First-principles data

| Formula | Space group | Functional | Remark | Result | experimental value |
|---|---|---|---|---|---|
| LiSbSe₂ | P4/nmm, No. 129 | PBE+D3 | doubtful: the cell is unstable against strain in DFT | stiffness matrix element C11 89.71 GPa; stiffness matrix element C12 37.63 GPa; stiffness matrix element C13 18.74 GPa; stiffness matrix element C33 63.26 GPa; stiffness matrix element C44 -3.04 GPa | - |
| RuFe₂Ni | P4/mmm, No. 123 | MACE-MPA-0 (machine-learned potential) | - | stiffness matrix element C11 199.8 GPa; stiffness matrix element C12 202.1 GPa; stiffness matrix element C13 142.1 GPa; stiffness matrix element C33 227.5 GPa; stiffness matrix element C44 120.9 GPa | - |
| CoCu | P-6m2, No. 187 | PBEsol | - | stiffness matrix element C11 344.0 GPa; stiffness matrix element C12 188.5 GPa; stiffness matrix element C13 109.9 GPa; stiffness matrix element C33 350.5 GPa; stiffness matrix element C44 55.14 GPa | - |
| Nb | Im-3m, No. 229 | MACE-MPA-0 (machine-learned potential) | - | stiffness matrix element C11 233.4 GPa; stiffness matrix element C12 120.2 GPa; stiffness matrix element C44 -16.72 GPa | C11 = 246 GPa (single crystal, 298 K, adiabatic), C12 = 134.5 GPa (bcc, single crystal, 300 K), C44 = 29 GPa (bcc) |
| Ca2MgP2O8 | R-3m | MACE-MPA-0 (machine-learned potential) | - | stiffness matrix element C11 174.0 GPa; stiffness matrix element C12 71.50 GPa; stiffness matrix element C13 67.58 GPa; stiffness matrix element C33 240.4 GPa; stiffness matrix element C44 -3.04 GPa; highest zone-center phonon frequency of the computed cell 1130 cm⁻¹ | - |
| PbSiN2 | P3m1 | PBE+D3(BJ) | doubtful: the cell is unstable against strain in DFT | stiffness matrix element C11 260.7 GPa; stiffness matrix element C12 82.19 GPa; stiffness matrix element C13 4.32 GPa; stiffness matrix element C33 60.93 GPa; stiffness matrix element C44 -9.33 GPa | - |
| AuInTe₂ | P3m1, No. 156 | MACE-MPA-0 (machine-learned potential) | - | stiffness matrix element C11 68.50 GPa; stiffness matrix element C12 44.10 GPa; stiffness matrix element C13 9.95 GPa; stiffness matrix element C33 30.49 GPa; stiffness matrix element C44 -1.43 GPa | - |
| TiO₂ | P4₂/nmc, No. 137 | PBE | - | stiffness matrix element C11 190.3 GPa; stiffness matrix element C12 365.7 GPa; stiffness matrix element C13 54.99 GPa; stiffness matrix element C33 110.1 GPa; stiffness matrix element C44 -135.4 GPa | - |
| Mn₂FeNi | P4/mmm, No. 123 | MEAM (force field) | - | stiffness matrix element C11 146.6 GPa; stiffness matrix element C12 171.9 GPa; stiffness matrix element C13 138.2 GPa; stiffness matrix element C33 193.1 GPa; stiffness matrix element C44 100.7 GPa | - |
| alpha-Sn | Fd-3m | CHGNet 0.3.0 (machine-learned potential) | - | stiffness matrix element C11 38.18 GPa; stiffness matrix element C12 44.80 GPa; stiffness matrix element C44 -10.01 GPa | C11 = 69 GPa (semiconducting form), C12 = 29.3 GPa (gray tin), C44 = 36.2 GPa (semiconducting form) |
| HfTi2N2O | I4mm | SevenNet-0 (machine-learned potential) | - | stiffness matrix element C11 404.1 GPa; stiffness matrix element C12 323.5 GPa; stiffness matrix element C13 152.1 GPa; stiffness matrix element C33 427.9 GPa; stiffness matrix element C44 -8.06 GPa | - |
| TlMgCl₃ | P6₃/mmc, No. 194 | PET-OMAD-S (machine-learned potential) | - | stiffness matrix element C11 40.14 GPa; stiffness matrix element C12 16.22 GPa; stiffness matrix element C13 7.31 GPa; stiffness matrix element C33 55.44 GPa; stiffness matrix element C44 -6.03 GPa; highest zone-center phonon frequency of the computed cell 389.3 cm⁻¹ | - |